Calculated properties

| compound | symmetry | method | formation energy [eV/atom] | measured |
|---|---|---|---|---|
| cupric oxide | P4$_2$/mmc | PBEsol | -0.65 | CuO (monoclinic, C2/c): formation enthalpy -157.3 kJ/mol |